Calculated properties

DFT (PBEsol) gives delta-Ni2Si a N(E) within ~0.4 eV of EF of 0.415 states/eV per atom.
RPBE predicts that monoclinic SnSi2O6 (space group C2, no. 5) has a calculated largest energy gap near the Fermi level of 3.493 eV and a calculated HOMO-LUMO energy gap ΔEHL of 3.493 eV.
MACE-MPA-0+D3(BJ) (machine-learned potential) gives the point defect V_Zn (q = 0) (site 2 of 2) in trigonal CdZn2O3 (space group P3m1, no. 156) (24-site supercell, all Δμ = 0 relative to the elemental phases) an E_form of 5.41 eV.
PET-MAD-S 1.6 (machine-learned potential) predicts that Sr2NF (space group R-3m) has a lowest zone-center optical phonon frequency (negative if imaginary) of 109.0 cm⁻¹.
rev-vdW-DF2 gives a neutral Te vacancy (next to 3 Bi and 3 Sn) in SnBiSbTe4 (space group R3m) (28-atom cell, from the pure elements) an E_form of 1.93 eV.
DFT (PBEsol) predicts that the (11-20) surface of ScInGaN3 (space group P3m1) (9.5 Å film) has an avg. NN distance rNN of 2.059 Å, a film thickness measured between the outermost atomic centers of 8.263 Å and a smallest interatomic separation of 1.917 Å.
WC gives the tetragonal ordered KBr0.5I0.5(110) surface (space group P4/mmm, no. 123) (5.9 Å thin film) a surface energy per unit area of 0.16 J/m².
MACE-MPA-0+D3(BJ) (machine-learned potential) predicts that cubic B4PN3 (space group P-43m, no. 215) has a cell volume per atom of 7.5 Å3/atom.